DFT results

crystal & case & theory & remark & desorption energy of the volatile etch product [eV] \\
\hline
bare (0001) surface of α-Al$_{2}$O$_{3}$ & reaction AlCl3(N2H4)2* + 3 H* (on O) → Al vacancy holding 3 H + AlCl3(N2H4)2(g) at a top Al atom (originally bonded to 3 O), surface area of 1.37 nm² per cell & HSE06-D3(BJ)//r2SCAN+rVV10 & not checked against measurements; a state may be metastable & 4.19 \\
W(110) with an adatom & reaction W(CO)6* → W(CO)6(g) at the added W atom (originally bonded to 4 W), 1.77 nm² cell & rev-vdW-DF2//r2SCAN+rVV10 & not checked against measurements; a state may be metastable & 4.84 \\
α-PdCl$_{2}$ (110) surface & reaction Pd(NMe2)* + Cl* → Pd vacancy + PdCl(NMe2)(g) at a top Pd atom (originally bonded to 4 Cl), surface area of 1.55 nm² per cell & r2SCAN+rVV10 & not checked against measurements; another spin state is close in energy & 5.44 \\
SrF$_{2}$(111) & reaction Sr(NMe2)* + F* → Sr vacancy + SrF(NMe2)(g) at a top Sr atom (originally bonded to 7 F), surface area of 1.29 nm² per cell & HSE06-D3(BJ)//r2SCAN+rVV10 & not checked against measurements & 6.19 \\
MgCl$_{2}$(10-14) & reaction Mg(dmae)* + Cl* → Mg vacancy + MgCl(dmae)(g) (dmae = 2-dimethylaminoethoxide) at a top Mg atom (originally bonded to 5 Cl), surface area of 1.56 nm² per cell & r2SCAN+rVV10 & not checked against measurements & 4.05 \\
α-AlF3(11-20) & reaction Al(HCOO)2* + F* → Al vacancy + AlF(HCOO)2(g) at a top Al atom (originally bonded to 5 F), 1.39 nm² cell & r2SCAN+rVV10 & not checked against measurements & 6.05 \\
SnF$_{4}$(001) & reaction Sn(DME)* + 4 F* → Sn vacancy + SnF4(DME)(g) (DME = 1,2-dimethoxyethane) at a top Sn atom (originally bonded to 6 F), surface area of 1.65 nm² per cell & HSE06-D3(BJ)//r2SCAN+rVV10 & not checked against measurements & 3.65 \\
Cl-terminated (-111) surface of monoclinic HfO$_{2}$ with 9.2 Cl atoms per nm² & reaction Hf(OH)* + 3 Cl* → Hf vacancy + HfCl3(OH)(g) at a top Hf atom (originally bonded to 4 O and 3 Cl), surface area of 1.31 nm² per cell & RPBE//r2SCAN+rVV10 & not checked against measurements; a state may be metastable; includes the strain of a crowded layer; may include a rearrangement of the surface & -0.96 \\